Task: estimate the PBEsol+SOC result for Cs$_2$F$_6$Mn (P-3m1) (+2% biaxial strain parallel to (0001)).
Answer: net magnetic moment μ 0.33 μB/atom

Q: What does PET-OMat-S (machine-learned potential) give for AlFeMn$_2$Nb$_2$ (Cmcm)?
A: The atomic volume is 13.8 Å^3/atom.

Q: What does r²SCANh give for SiC (P3m1)?
A: The calculated E$_g$^dir is 3.613 eV.
Experimentally, SiC (3C, F-43m) has a smallest direct gap of 6.0 eV (298 K).

Task: estimate the PBEsol result for ordered HgS$_{0.75}$Te$_{0.25}$ (Pm).
Answer: lowest Γ-point phonon frequency excluding acoustic modes (imaginary reported as negative) 10.31 cm⁻¹